formula & space group & system & functional & result \\
\hline
Sm2CrNiSi4 & Pmmn & (102) surface & r2SCAN & specific surface energy 1.57 J m-2 \\
SmScS$_{2}$ & R-3m & - & r2SCAN & calculated density 5.35 g/cm3; energy relative to competing phases 28 meV/atom; N(E$_{F}$) 0.47 per eV per atom \\